Calculated properties

Crystal; Symmetry; Theory; Theoretical bandgap [eV]; experiment
Ta2V3W; R-3m; DFT-LDA; 0.00; -
chalcopyrite CuAlS2; I-42d; hybrid DFT (HSE06); 3.19; band gap = 3.5 eV (chalcopyrite, direct)